(001) facet of monoclinic-phase HfO₂, fluorinated to 7.6 bridging F per nm², surface Hf atom (bonded to 4 O and 2 F, and to O of the adsorbate; 1.0 Å below the adsorbate-free surface's top heavy atom) beside intact adsorbed HCOOH, coverage 0.95 per nm² by PBEsol ΔSCF on r2SCAN+rVV10 geometries (remark: its lab check passed, but had no case like this; one of several forms of this termination; the surface is metastable, as it has a lower form; less sure for a transition metal in a compound) → core-level Hf 4f7/2 binding-energy shift (relative to the substrate's own line) 0.33 eV